Simulation summary

otherwise H-covered Si(110), band of the bend of GeH bonded to Ge and two Si (2 modes per cell) at the reacting site before the step CH3* + H* → CH4(g) (at two bonded surface atoms (Ge-CH3 and Ge-H)), 1.3 nm² cell by r²SCAN+rVV10 => intensity-weighted band center in the harmonic approximation 579 cm⁻¹, harmonic vibrational frequency upon H-to-D isotopic substitution 414 cm⁻¹
adsorbate-free Ru(0001), band of the symmetric Ru-N stretch of NH2 bonded to two Ru (one mode per cell) at the reacting site before the step NH2* → NH* + H* (earlier: NH2 is adsorbed alone), 1.0 nm² supercell by rev-vdW-DF2 (remark: such values missed their lab check in r2SCAN+rVV10) => harmonic vibrational frequency 500 cm⁻¹
adsorbate-free Mo(110), band of the bend of CH bonded to two C and two Mo (mixed with the bend of CH bonded to two C and Mo; the 4th highest in wavenumber of 5 such; 2 modes per cell) at the reacting site after the step C5H5* → C5H4* + H* (earlier: Cp is adsorbed alone), 1.1 nm² supercell by rev-vdW-DF2 (remark: such values missed their lab check in r2SCAN+rVV10; the product may have lower forms) => intensity-weighted band center in the harmonic approximation 869 cm⁻¹
(101)-oriented alpha-cristobalite SiO2 with 4.9 surface NH2 sites per nm², band of the rock of CH3 bonded to C (mixed with the C-C stretch of CH3 bonded to C; the 2nd highest in wavenumber of 3 such; 3 modes per cell) at the reacting site after the step N-H* + Hf(NEtMe)4 → N-Hf(NEtMe)3* + HNEtMe, 1.6 nm² supercell by GGA-PBEsol (remark: such values missed their lab check in r2SCAN+rVV10; one of several forms of this termination; the product may have lower forms) => intensity-weighted band center in the harmonic approximation 1043 cm⁻¹
ZB gallium arsenide, defect pair of silicon on the arsenic site and selenium on the arsenic site, charge 0, Cs symmetry, local vibrational mode: the highest of 3 by r²SCAN => harmonic frequency 402 cm⁻¹, ω_harm (64-site cell, 1 k-point) 401 cm⁻¹, harmonic frequency with the defect's ²⁸Si replaced by ³⁰Si 392 cm⁻¹
clean MgO(100), band of the antisymmetric C-H stretch of CH3 bonded to Mg and Si (mixed with the antisymmetric C-H stretch of CH3 bonded to Si; 2 modes per cell) at the reacting site after the step SiMe3(NMe2) → SiMe3* + NMe2*, 1.4 nm² supercell by rev-vdW-DF2 (remark: such values missed their lab check in r2SCAN+rVV10; the product may have lower forms) => intensity-weighted band center in the harmonic approximation 2980 cm⁻¹
cubic Y2O3 (Ia-3), Si on Y's site next to a vacancy of O, charge +2, C1 symmetry, local vibrational mode: the highest of 4 by r²SCAN (remark: its lab check passed, but had no case like this) => harmonic frequency 789 cm⁻¹, harmonic frequency with the defect's ²⁸Si replaced by ³⁰Si 778 cm⁻¹
wurtzite ZnO (P63mc), N on O's site next to interstitial Li, charge 0, Cs symmetry, local vibrational mode: the 2nd highest of 6 by HSE06 at r²SCAN's lattice (remark: its lab check passed, but had no case like this) => harmonic frequency 640 cm⁻¹
H-covered In0.5Ga0.5P(001)-2×2, band of the bend of PH bonded to Ga, In and P (the lower in wavenumber of 2 such; one mode per cell) at the reacting site before the step Zn(CH3)2(g) + H* → ZnCH3* + CH4(g) (at a surface P atom; with one H on each dimer), 1.3 nm² cell by GGA-PBEsol => harmonic vibrational frequency 565 cm⁻¹
wurtzite AlN (P63mc), Li on Al's site next to interstitial H, charge -1, C3v symmetry, local vibrational mode: the 2nd highest of 2, mostly of atoms other than the defect's H and Li, in a phonon gap by PBEsol at r²SCAN's lattice (remark: its lab check passed, but had no case like this) => harmonic frequency 589 cm⁻¹
bare (010) facet of β-phase Ga2O3, band of the rock of CH3 bonded to Si (mixed with the antisymmetric Si-C stretch of CH3 bonded to Si; the 3rd highest in wavenumber of 3 such; 2 modes per cell) at the reacting site after the step SiMe3(NMe2) → SiMe3* + NMe2*, 1.4 nm² supercell by r²SCAN+rVV10 (remark: such values missed their lab check in r2SCAN+rVV10; the product may have lower forms) => intensity-weighted band center in the harmonic approximation 677 cm⁻¹, harmonic vibrational frequency upon H-to-D isotopic substitution 522 cm⁻¹
β-Si3N4(0001) with 6.0 NH2/nm² and 6.0 NH/nm², band of the antisymmetric C-H stretch of CH3 bonded to C (2 modes per cell) at the reacting site after the step N-H* + Ru(EtCp)(dmpd) → N-Ru(EtCp)* + Hdmpd (dmpd = 2,4-dimethylpentadienyl), 1.5 nm² supercell by GGA-PBEsol (remark: such values missed their lab check in r2SCAN+rVV10; the product may have lower forms) => intensity-weighted band center in the harmonic approximation 3025 cm⁻¹
2H-WSe2 (P63/mmc), O on Se's site next to a vacancy of Se, 2H polytype, at the measured lattice, charge -1, Cs but nearly C3v symmetry, local vibrational mode: the 3rd highest of 3 by HSE => harmonic frequency 485 cm⁻¹
hexagonal gallium nitride, nitrogen-on-gallium antisite, charge +3, Cs symmetry, local vibrational mode: the highest of 6, mainly a stretch of N-N by r²SCAN => harmonic frequency 1126 cm⁻¹, harmonic vibrational frequency with the defect's ¹⁴N replaced by ¹⁵N 1103 cm⁻¹, harmonic frequency with ¹⁵N substituted for ¹⁴N at an N site 1.31 Å from the defect N atom 1114 cm⁻¹
2H-tungsten disulfide (#194), defect pair of carbon on the sulfur site and carbon on the sulfur site, 2H polytype, at the measured lattice, charge -2, D3h symmetry, local vibrational mode: the 3rd highest of 5, shared by the defect's C and C by HSE => harmonic frequency 708 cm⁻¹
adsorbate-free Rh(111), band of the bend of CH bonded to two C and Ru (the 5th highest in wavenumber of 6 such; 2 modes per cell) at the reacting site after the step RuCp2 → Ru(C5H5)* + C5H5*, 1.0 nm² supercell by rev-vdW-DF2 (remark: such values missed their lab check in r2SCAN+rVV10; the product may have lower forms) => intensity-weighted band center in the harmonic approximation 855 cm⁻¹
clean rutile TiO2(110), band of the Mo-O stretch of O bonded to Mo (one mode per cell) at the reacting site after the step MoO2Cl2 → MoO2Cl* + Cl*, 1.1 nm² supercell by GGA-PBEsol (remark: such values missed their lab check in r2SCAN+rVV10; the product may have lower forms) => harmonic vibrational frequency 1018 cm⁻¹
hydroxylated monoclinic HfO2(-111) with terminal and bridging OH densities of 2.3 and 2.3 nm⁻² respectively, band of the antisymmetric Ru-C stretch of CH bonded to two C and Ru (one mode per cell) at the reacting site after the step O-H* + Ru(EtCp)(dmpd) → O-Ru(EtCp)* + Hdmpd (dmpd = 2,4-dimethylpentadienyl), 1.3 nm² supercell by r²SCAN+rVV10 (remark: such values missed their lab check in r2SCAN+rVV10; the product may have lower forms) => harmonic vibrational frequency 476 cm⁻¹, harmonic vibrational frequency upon H-to-D isotopic substitution 442 cm⁻¹
quartz-type germanium dioxide, defect pair of silicon on the germanium site and aluminum on the germanium site, charge -1, C1 symmetry, local vibrational mode: the 2nd highest of 11, mostly of atoms other than the defect's Si and Al by r²SCAN (remark: its lab check passed, but had no case like this; may lie within the host's longitudinal optical band) => harmonic frequency 1010 cm⁻¹, harmonic frequency with the defect's ²⁸Si replaced by ³⁰Si 1008 cm⁻¹
zinc-blende gallium phosphide (#216), defect pair of hydrogen in an interstitial position and silicon on the gallium site, charge 0, C3v symmetry, local vibrational mode: the 3rd highest of 4, 2-fold degenerate by RPBE at r²SCAN's lattice => ω_harm (64-site cell, 1 k-point) 474 cm⁻¹
amorphous InGaZnO4 surface with 6.9 OH groups per nm², band of the bend of OH bonded to two Zn (one mode per cell) at the reacting site after the step O-H* + O-SiH3* → (O)2SiH2* + H2 (earlier: SiH3(NiPr2) binds at O-H and loses NiPr2 as HNiPr2), 1.2 nm² supercell by GGA-PBEsol (remark: such values missed their lab check in r2SCAN+rVV10; one small patch, and a learned potential made the glass; the product may have lower forms) => harmonic vibrational frequency 749 cm⁻¹
zinc-blende indium phosphide (#216), defect pair of silicon on the indium site and magnesium on the indium site, charge 0, Cs symmetry, local vibrational mode: the 4th highest of 12 found about its light atoms by r²SCAN (remark: further local modes may be missing) => harmonic frequency 368 cm⁻¹, harmonic vibrational wavenumber after ²⁴Mg → ²⁶Mg substitution of the defect Mg atom 362 cm⁻¹
amorphous Ta2O5 surface with 4.7 OH groups per nm², band of the Ta-O stretch of OH bonded to Ta (the lower in wavenumber of 2 such; one mode per cell), 1.3 nm² supercell by rev-vdW-DF2 (remark: such values missed their lab check in r2SCAN+rVV10; one small patch, and a learned potential made the glass; less sure, as it couples to atoms that were held) => harmonic vibrational frequency 557 cm⁻¹
rhombohedral lanthanum aluminate, defect pair of hydrogen in an interstitial position and hydrogen in an interstitial position, charge 0, Ci symmetry, local vibrational mode: the highest of 5, mainly a stretch of H-H by r²SCAN => harmonic frequency 3955 cm⁻¹, harmonic frequency with both H atoms of the defect replaced by D 2798 cm⁻¹